We ran DFT-r2SCAN on MoReS2Se2 [Cm, No. 8] and found that its mean density of states in a window of roughly ±0.2 eV centred on EF is 0.411 states/eV per atom.
Experiment gives FeCoNi (fcc, Fm-3m) a shear modulus of 62.1 GPa and a Young's modulus of 162.3 GPa (tensile test). When FeCoNi [P3m1] is calculated with DFT-PBEsol, the mean density of states in a window of roughly ±0.2 eV centred on EF is 1.271 states/eV per atom, the average band velocity magnitude at EF is 2.414 10⁵ m/s, the spin polarization near the Fermi level is -60.35 %, the Voigt–Reuss–Hill shear modulus is 61.47 GPa, the Young's modulus (Voigt–Reuss–Hill average) is 167.1 GPa and the C11 is 307.5 GPa.
We ran DFT-PBEsol on V2N [I41/amd, No. 141] and found that its mean density of states in a window of roughly ±0.2 eV centred on EF is 0.882 states/eV per atom.
When the (110) RuPdZnPb surface [P4mm, No. 99] (4.6 Å thick film) is calculated with r²SCAN+SOC (remark: doubtful), the mean density of states in a window of roughly ±0.2 eV centred on EF is 0.420 states/eV per atom.
We ran DFT (LDA) on CoNiGeSi [Pmc21, No. 26] and found that its mean density of states in a window of roughly ±0.2 eV centred on EF is 0.341 states/eV per atom.
We ran PBE+D3 on 2H-LaBr2 and found that its mean density of states in a window of roughly ±0.2 eV centred on EF is 1.444 states/eV per atom.
When the (101) L10 NiFe surface (8.2 Å thick film) is calculated with DFT-PBE, the mean density of states in a window of roughly ±0.2 eV centred on EF is 0.924 states/eV per atom, the spin polarization near the Fermi level is -64.90 % and the maximum site-projected spin moment is 2.828 μ_B.
When a sheet of PtSTe [P3m1, No. 156] (4 layers thick) is calculated with DFT (LDA), the mean density of states in a window of roughly ±0.2 eV centred on EF is 0.291 states/eV per atom.
We ran DFT-PBEsol on the (001) marcasite FeTe2 surface [Pnnm, No. 58] (5.8 Å thick film) (remark: doubtful) and found that its mean density of states in a window of roughly ±0.2 eV centred on EF is 0.777 states/eV per atom, its spin polarization near the Fermi level is -19.53 % and its maximum site-projected spin moment is 1.817 μ_B.
We ran DFT (LDA) on the (101) CaCo2As2 surface [I4/mmm, No. 139] (7.4 Å thick film) and found that its mean density of states in a window of roughly ±0.2 eV centred on EF is 0.620 states/eV per atom and its maximum site-projected spin moment is 0.000 μ_B.
When W [Im-3m, No. 229] is calculated with DFT-PBE, the mean density of states in a window of roughly ±0.2 eV centred on EF is 0.447 states/eV per atom and the average band velocity magnitude at EF is 8.060 10⁵ m/s.
When a (010) film of NiSi2P3 (about 11 Å thick, orientation given in the ordered crystal's axes, with antimony in place of the outermost phosphorus) is calculated with DFT (LDA), the mean density of states in a window of roughly ±0.2 eV centred on EF is 0.432 states/eV per atom.
When a (100) film of AgCuIn4 (thickness ≈ 10 Å) is calculated with PW91 (remark: doubtful), the mean density of states in a window of roughly ±0.2 eV centred on EF is 0.490 states/eV per atom.
We ran PW91 on rock-salt LaSe [Fm-3m] and found that its mean density of states in a window of roughly ±0.2 eV centred on EF is 0.654 states/eV per atom and its average band velocity magnitude at EF is 6.284 10⁵ m/s.
We ran DFT-PBEsol on the (100) TiTaSi2 surface [Immm, No. 71] (3.6 Å thick film) (remark: doubtful) and found that its mean density of states in a window of roughly ±0.2 eV centred on EF is 0.965 states/eV per atom.
We ran DFT-r2SCAN on a (001) film of NiS (thickness ≈ 14 Å) and found that its mean density of states in a window of roughly ±0.2 eV centred on EF is 0.765 states/eV per atom.